Simulation summary

Q: What does r2SCAN meta-GGA give for KTaB2O6 (Pmn2_1)?
A: The electrons per atom (filled shells, O 2p) is 4.9 and the band centre from the valence band top (filled shells, O 2p) is -2.68 eV.

Task: estimate the r2SCAN meta-GGA result for RhSi3P3 (P1).
Answer: nearest neighbours (P–P) 2.21 Å, nearest neighbours (Si–P) 2.26 Å and nearest neighbours (Rh–Si) 2.36 Å

Q: What does r2SCAN meta-GGA give for KCoTiSe3 (P21/m)?
A: The net moment is 0.00 μB/atom.

Task: estimate the r2SCAN+rVV10 result for C12H18CdN10O10P2 (P-1).
Answer: calculated band gap 3.33 eV

Task: estimate the r2SCAN+rVV10 shifted to the HSE06 gap result for In2Te2Se (I4_1md).
Answer: refractive index at 589 nm (across c) 2.97 and refractive index at 589 nm (along c) 2.77

Task: estimate the r2SCAN meta-GGA result for YMoGe (Pnma).
Answer: states at the Fermi level per eV per atom of its element (Y 4d) 0.44, states at the Fermi level per eV per atom of its element (Mo 4d) 0.70, states at the Fermi level per eV per atom of its element (Ge 4s) 0.006 and states at the Fermi level per eV per atom of its element (Ge 4p) 0.11

Q: What does r2SCAN meta-GGA give for Ca2MgGa4Al3 (P-4m2)?
A: The mean Bader charge (Ca) is 1.39 e, the mean Bader charge (Mg) is 1.50 e, the mean Bader charge (Ga) is -1.77 e and the mean Bader charge (Al) is 0.94 e.

Task: estimate the HSE06 hybrid DFT result for La9AlGe3S21 (R3).
Answer: calculated band gap 2.87 eV